Simulation summary

Formula  System  Functional  Remark  Result
the reaction CH3C* → CH2C* + H* on Ru(10-11)  -  r²SCAN+rVV10//rev-vdW-DF2  the same calculation in rev-vdW-DF2 missed its lab check  reaction barrier measured from the adsorbed reactant 0.60 eV
the reaction Mo((CH3)3CN)2(N(CH3)2)2* → Mo((CH3)3CN)2(N(CH3)2)* + N(CH3)2* on Mo(110) precovered with 4.6 H per nm²  1.75 nm² cell  RPBE//rev-vdW-DF2  -  reaction barrier measured from the adsorbed reactant 0.63 eV; transition-state level on the energy profile, with the gas-phase reactant as zero 0.30 eV; transition-state destabilization relative to the clean surface, both energies referenced to the gas (positive = less stable) 0.09 eV